Compound & Case & Method & Remark & k_ion (Maxwellian electrons, k_BT = 2 eV) [m³/s] & k_ion (Maxwellian electrons, k_BT = 3 eV) [m³/s] & k_ion (Maxwellian electrons, k_BT = 5 eV) [m³/s] & k_ion (Maxwellian electrons, k_BT = 10 eV) [m³/s] \\
\hline
gaseous Zr(NHMe)(OMe)3 & name: trimethoxo(methylamido)zirconium & binary-encounter-Bethe (BEB) theory on G0W0 levels//ωB97X-D3(BJ) & not checked against measurements & 7.4e-16 & 5.6e-15 & 3.4e-14 & 1.7e-13 \\